HSE06 on r2SCAN geometries gives a single interstitial Nb atom in a-InGaZnO4 (charge state q = +5, arithmetic mean over cells) (remark: not checked against measurements; a learned potential made the glass; a saddle is unconfirmed; a lower path may be missing) a barrier to migrate 10 Å from its lowest site of 5.34 eV.

r2SCAN on r2SCAN+rVV10 geometries predicts that intact adsorbed TiF4 on p(2×2)-O/Ir(111) (0.25 ML, fcc hollow) (adsorption density 0.98 nm⁻²) (remark: partly dissociated, with a bond stretched by over 18%; a bond of the surface opens) has a work function with the adsorbate of 6.70 eV.

RPBE//rev-vdW-DF2 gives Hacac adsorbed on Al/Cu-terminated η2-CuAl(001) (axes b < c < a) (Hacac: acetylacetone (enol)) (remark: the same calculation in rev-vdW-DF2 missed its lab check) an adsorption energy (negative if bound) of -1.05 eV and a formation energy (against CH4(g), H2O(g) and H2(g)) of 5.07 eV.

hybrid DFT (HSE06) gives a Hf–Ge defect pair (HfAl–GeAl) in alpha-Al2O3 (charge -1, spin 1/2, about C3 symmetry, nucleus: O with 4 Al at 1.81 to 2.02 Å, 4.2 Å from the atom with the most spin, mean of 3 alike) (remark: the sign means little, as η is near 1) a quadrupole coupling eQVzz/h of ¹⁷O of 2.17 MHz and a field-gradient asymmetry η of 0.99.